{"compound": "PtGaAgZn", "space_group": "P4mm", "method": "HSE06", "calculated Eg [eV]": 0.00}
{"compound": "VTiCN", "space_group": "R3m", "system": "P = 5 GPa", "method": "HSE06", "softest optical mode frequency at q = 0 (negative if unstable) [1/cm]": 203.8}
{"compound": "CrTiTaC₃", "space_group": "Imm2", "method": "AM05", "electronic density of states near the Fermi level (within about 0.4 eV) [states/eV per atom]": 0.521, "spin polarization around the Fermi energy [%]": 35.60, "largest local spin magnetic moment μ_spin [μB]": 1.678}
{"compound": "BaSr₂Cu", "space_group": "P4mm", "method": "OFR2", "remark": "doubtful: it includes the strain energy of another functional's geometry", "formation energy from the elements [eV atom⁻¹]": 0.05}
{"compound": "RhCu", "space_group": "R-3m", "system": "on the lattice of PtCu", "method": "PBEsol", "ab-plane ρ × λ [10⁻¹⁶ Ω m²]": 4.930, "c-axis resistivity–mean free path product [10⁻¹⁶ Ω m²]": 5.480}
{"compound": "K3Sc3Te5Se", "space_group": "Cm", "method": "r2SCAN+D3(BJ)-ATM", "remark": "doubtful", "electron effective mass [m_e]": 0.69}
{"compound": "Ag₂CuSiS₄", "space_group": "I4̄", "method": "SevenNet-l3i5 (machine-learned potential)", "compression modulus [GPa]": 67}
{"compound": "NiCuZnAl", "space_group": "F4̄3m", "method": "PET-OMat-S (machine-learned potential)", "remark": "without LO-TO splitting", "top zone-centre optical mode [1/cm]": 284}